Calculated properties

compound & system & functional & remark & result \\
\hline
reaction Rh(Me-amd)(CO)2* → Rh(Me-amd)(CO)* + CO* on Rh(111) precovered with 5.7 NH per nm² & 1.57 nm² cell, Me-amd: N,N'-dimethylacetamidinate & harmonic transition-state theory on r2SCAN+rVV10//rev-vdW-DF2 & the same calculation in rev-vdW-DF2 missed its lab check on clean surfaces' barriers; the slab's lower magnetic state isn't used; may be too fast, as any rise to the separated fragments isn't counted & log10(k$_1$/s⁻¹), forward step, T = 200 °C 10.2; log10(k$_1$/s⁻¹), forward step, T = 300 °C 10.7; log10(k$_1$/s⁻¹), forward step, T = 400 °C 11.0; log10 of the unblocked reaction probability per gas-surface encounter at 300 °C (no blocking by the layer) 0.0 \\
CH$_3$C(CH)OH(ads) → CH$_3$C(C)OH(ads) + H(ads) on the Ir(100) surface & - & harmonic transition-state theory on rev-vdW-DF2 & this method missed its lab check on barriers & log10(k$_1$/s⁻¹), forward step, T = 200 °C 7.7; log10(k$_1$/s⁻¹), forward step, T = 300 °C 8.7; log10(k$_1$/s⁻¹), forward step, T = 400 °C 9.5; log10 of the reverse rate coefficient in s⁻¹ per surface site at 300 °C, for unit coverages of the reacting species 1.1 \\
elementary step AlH$_3$(N(CH$_3$)$_3$)(ads) → AlH$_3$(ads) + N(CH$_3$)$_3$(ads) on Mo(110) bearing an O precoverage of 10.7 nm⁻² & supercell area of 1.12 nm² & harmonic transition-state theory on r2SCAN+rVV10//rev-vdW-DF2 & the same calculation in rev-vdW-DF2 missed its lab check on clean surfaces' barriers; the layer rearranges into a higher form than its reference, and a lower one may exist; an adsorbed state may be short-lived; it may split as it lands; the layer has a lower arrangement that the search missed; only an estimate, as no saddle converged; may be too fast, as any rise to the separated fragments isn't counted; further bonds break past the saddle & log10(k$_1$/s⁻¹), forward step, T = 200 °C 0.1; log10(k$_1$/s⁻¹), forward step, T = 300 °C 2.6; log10(k$_1$/s⁻¹), forward step, T = 400 °C 4.4 \\